Computed values

According to r²SCAN, S_P (site 2 of 5) in B₆P₅As (space group Cm) (site fraction 1/10) has a lattice constant a of 16.73 angstrom, a cell length b of 3.242 angstrom, a unit-cell edge length c of 5.618 angstrom, an avg. dopant–NN distance (4 neighbors) of 2.011 angstrom and a change in average atomic volume of -0.086 %.

According to GGA-PBEsol, As_Ge in Zr₃GeO₈ (space group I4̄2m) (site fraction 1/4) has an energy of substitution of 2.98 eV.

At the GGA-PBEsol level, a neutral Cu interstitial in Gd3AlO6 (space group Cmc21) (40-atom cell, from the pure elements) shows a formation enthalpy of 4.15 eV.

According to GGA-PBEsol, Ge_Si (next to 4 Pt, 3 Si and 3 Ti) in PtTiSi₂ (space group Pmn2₁) (site fraction 1/16) has an electronic density of states near the Fermi level (within about 0.4 eV) of 0.493 states/eV per atom.

At the r²SCAN level, a freestanding sheet of ordered GeSb₂S₀.₅Te₃.₅ (space group Pm) (1-layer slab) (remark: doubtful: it includes the strain energy of another functional's geometry) shows a formation energy of -0.07 eV atom⁻¹.

At the GGA-PBEsol level, the (10-10) surface of MnPdS2 (space group R-3m) (5.4 Å film) shows a surface energy σ of 0.57 J m⁻².

According to r²SCAN, Ca_In in B1 indium(II) selenide (site fraction 1/16) has an energy of substitution of -3.12 eV.

According to GGA-PBEsol, AlFe₂Cr (space group P4/mmm) has an electronic density of states near the Fermi level (within about 0.4 eV) of 1.182 states/eV per atom and a largest single-site spin moment (m_max) of 0.000 μ_B.